At the r2SCAN level, Cu2AgAl3O6 in C2/m shows a formation energy of -2.29 eV per atom.
According to PBEsol, CaMg2Ga2N4 in Cm has a formation energy of -0.74 eV per atom.
According to BLYP, Sr3MgO in Pm-3m has a formation energy of -1.23 eV per atom.
At the r2SCAN level, ZnAlAsSe in R3m (-1.5% biaxial strain in the (0001) plane, other dimensions held) shows a mean distance to the nearest neighbour of 2.413 Å, a shortest distance from Zn to its first shell of neighbours of 2.407 Å and a longest distance from Zn to its first shell of neighbours of 2.459 Å.